Calculated properties

We ran RPBE on rescaled r²SCAN geometries on a free-standing (101) slab, 1.12 nm thick, of CuAl₂ (I4/mcm, tetragonal) (atomic layers: 18, termination: Al on Cu (both surfaces), as-cut outer layer spacing: 0.34 Å, adsorbate: Cl (ordered, top surface), coverage: 4.3 atoms/nm², temperature: 300 K, current direction: [11̄1̄]) (remark: not checked against measurements) and found that its ballistic conductance per width is 6.46 G₀/nm, its ballistic conductance per cross-sectional area is 0.437 ×10¹⁵ S/m², its ratio to the bulk's ballistic conductance per area is 0.449 and its ratio to the bulk's conductivity (at the same constant relaxation time) is 0.273.
We ran r²SCAN on a free-standing (101̄1) slab, 1.13 nm thick, of NbSi₂ (P6₂22, hexagonal) (29 atomic layers, symmetric Si termination, as-cut d12 = 0.67 Å to the subsurface Si layer, T = 300 K, I ∥ [12̄10]) (remark: not checked against measurements; partly reconstructed from the ideal cut) and found that its ballistic conductance per width is 2.21 G₀/nm, its ballistic conductance per cross-sectional area is 0.151 ×10¹⁵ S/m², its ratio to the bulk's ballistic conductance per area is 0.422 and its ratio to the bulk's conductivity (at the same constant relaxation time) is 0.209.
We ran PBEsol on rescaled r²SCAN geometries on a free-standing (110) slab, 0.72 nm thick, of ScAl (Pm3̄m, cubic) (conduction along [11̄0] at 300 K, 3 atomic planes thick) (remark: not checked against measurements) and found that its ballistic conductance per width is 5.36 G₀/nm, its ballistic conductance per cross-sectional area is 0.585 ×10¹⁵ S/m², its ratio to the bulk's ballistic conductance per area is 1.53 and its ratio to the bulk's conductivity (at the same constant relaxation time) is 1.03.
When a free-standing (111) slab, 2.2 nm thick, of Ni (Fm3̄m, cubic) (conduction along [101̄] at 300 K, 11 atomic planes thick) is calculated with RPBE on rescaled PBEsol geometries (remark: not checked against measurements), the ballistic conductance per width is 44.4 G₀/nm, the ballistic conductance per cross-sectional area is 1.53 ×10¹⁵ S/m², the ratio to the bulk's ballistic conductance per area is 0.875, the ratio to the bulk's conductivity (at the same constant relaxation time) is 0.838 and the share of the ballistic conductance in the majority spin channel is 33 %.
When a free-standing (100) slab, 1.94 nm thick, of IrSi (Pnma, orthorhombic) (21 atomic layers thick, terminated on each side by Si 1.00 Å above the next Ir plane before relaxation, current in the [001] direction at 300 K) is calculated with PBEsol on rescaled r²SCAN geometries (remark: not checked against measurements), the ballistic conductance per width is 9.89 G₀/nm, the ballistic conductance per cross-sectional area is 0.396 ×10¹⁵ S/m², the ratio to the bulk's ballistic conductance per area is 1.20 and the ratio to the bulk's conductivity (at the same constant relaxation time) is 1.17.
When a free-standing (101) slab, 1.13 nm thick, of Al₃Ti (I4/mmm, tetragonal) (D0_22, 13-layer slab, both surfaces Al-terminated, cleavage plane 0.87 Å above the next Al plane, T = 300 K, transport along [010]) is calculated with RPBE on rescaled r²SCAN geometries (remark: not checked against measurements), the ballistic conductance per width is 6.00 G₀/nm, the ballistic conductance per cross-sectional area is 0.405 ×10¹⁵ S/m², the ratio to the bulk's ballistic conductance per area is 0.754 and the ratio to the bulk's conductivity (at the same constant relaxation time) is 0.610.
We ran RPBE on rescaled r²SCAN geometries on a free-standing (001) slab, 1.79 nm thick, of PtSi (Pnma, orthorhombic) (24 atomic layers thick, terminated on each side by Si 0.66 Å above the next Pt plane before relaxation, current in the [100] direction at 300 K) (remark: not checked against measurements) and found that its ballistic conductance per width (Fermi level shifted by -0.2 eV) is 8.64 G₀/nm, its ballistic conductance per width (Fermi level shifted by -0.1 eV) is 8.41 G₀/nm, its ballistic conductance per width (Fermi level shifted by +0.1 eV) is 7.91 G₀/nm and its ballistic conductance per width (Fermi level shifted by +0.2 eV) is 8.43 G₀/nm.
When a free-standing (101̄0) slab, 1.17 nm thick, of Ru (P6₃/mmc, hexagonal) (10-layer slab, Ru-terminated on both sides with an as-cut outer interlayer spacing of 0.78 Å, ordered Cl adlayer on the top surface at 8.7 atoms/nm², transport along [0001] at 300 K) is calculated with r²SCAN (remark: not checked against measurements; magnetic here, unlike the bulk, perhaps spuriously; functionals differ widely on its moments; the adsorbed atoms are so close that they probably repel and overlap), the ballistic conductance per width (Fermi level shifted by -0.2 eV) is 14.3 G₀/nm, the ballistic conductance per width (Fermi level shifted by -0.1 eV) is 13.8 G₀/nm, the ballistic conductance per width (Fermi level shifted by +0.1 eV) is 12.9 G₀/nm and the ballistic conductance per width (Fermi level shifted by +0.2 eV) is 14.7 G₀/nm.
When a free-standing (111) slab, 1.24 nm thick, of TiSi₂ (Fddd, orthorhombic) (cell setting a shortest and c longest, 20 layers thick, Si termination top and bottom with the cut 0.28 Å above the next Si layer, ordered adsorbed Cl at 4.4 nm⁻² on the top side only, 300 K, current flowing along [11̄0]) is calculated with PBEsol on rescaled r²SCAN geometries (remark: not checked against measurements), the ballistic conductance per width is 6.66 G₀/nm, the ballistic conductance per cross-sectional area is 0.418 ×10¹⁵ S/m², the ratio to the bulk's ballistic conductance per area is 0.670 and the ratio to the bulk's conductivity (at the same constant relaxation time) is 0.288.
We ran RPBE on rescaled r²SCAN geometries on a free-standing (010) slab, 0.2 nm thick, of Ru₂Si (Pnma, orthorhombic) (1 monolayer, 300 K, transport along [100]) (remark: not checked against measurements) and found that its ballistic conductance per width is 3.54 G₀/nm, its ballistic conductance per cross-sectional area is 1.35 ×10¹⁵ S/m², its ratio to the bulk's ballistic conductance per area is 2.71, its ratio to the bulk's conductivity (at the same constant relaxation time) is 5.79 and its share of the ballistic conductance in the majority spin channel is 31 %.
When a free-standing (0001) slab, 0.39 nm thick, of Al₃Ir (P6₃/mmc, hexagonal) (3 atomic layers thick, Al outermost and Al/Ir second on each side, 1.32 Å apart before relaxation, current in the [112̄0] direction at 300 K) is calculated with PBEsol on rescaled r²SCAN geometries (remark: not checked against measurements; very sensitive to the Fermi level; run without spin, though it may be magnetic), the ballistic conductance per width (Fermi level shifted by -0.2 eV) is 2.39 G₀/nm, the ballistic conductance per width (Fermi level shifted by -0.1 eV) is 2.46 G₀/nm, the ballistic conductance per width (Fermi level shifted by +0.1 eV) is 5.71 G₀/nm and the ballistic conductance per width (Fermi level shifted by +0.2 eV) is 4.53 G₀/nm.
We ran PBEsol on rescaled r²SCAN geometries on a free-standing 1.75 nm thick (0001) film of TaSi2 (P6222) (8 atomic layers, 300 K, current along [11-20]) (remark: not checked against measurements) and found that its ballistic conductance per width (Fermi level shifted by -0.2 eV) is 10.1 G₀/nm, its ballistic conductance per width (Fermi level shifted by -0.1 eV) is 11.3 G₀/nm, its ballistic conductance per width (Fermi level shifted by +0.1 eV) is 10.8 G₀/nm and its ballistic conductance per width (Fermi level shifted by +0.2 eV) is 10.9 G₀/nm.